DFT results

## MoReS4 (space group Pmmn), sheet, 1 layer
r2SCAN+rVV10 results
E_vac − EF: 4.59 eV

## Ge2W (101) (space group #139), 6.1 Å slab
HSEsol results
E_vac − EF: 4.94 eV

## Al3CoNi2Ru2 (11-20) (space group #160), 8.2 Å slab
r2SCAN meta-GGA results
E_vac − EF: 4.84 eV

## SrLaCu2Sb2 (space group P-3m1), (11-20) surface, 6.6 Å film
DFT-LDA results
E_vac − EF: 3.59 eV